Computed values

CTe2 in Cmce, at p = 2 GPa / SCAN / calculated energy gap: 0.00 eV
Cs4Au2PBi in Amm2 / DD-RSH-CAM / calculated energy gap: 1.67 eV
MoRuCoAl in Pmmm, on the lattice of TaRuCoAl / PBEsol+SOC / calculated energy gap: 0.00 eV
CsBiF4 in C2 / SCAN+rVV10 / calculated energy gap: 5.12 eV
Ba2Sr2Zn in I4/mmm, uniaxially strained by +2.25% along [100], zero transverse strain / DFT-LDA / calculated energy gap: 0.00 eV
CdSn4S2Te3 in I4/mmm, lattice fixed to that of PbSn4S2Te3 / HSEsol / calculated energy gap: 0.00 eV
V2WO8 in P1, Cm chemical order, 50% hetero-pairs / HSE / calculated energy gap: 1.49 eV
WAlO4 in C2/m, +2.4% biaxial strain in the (001) plane, other dimensions held / HSE / calculated energy gap: 2.25 eV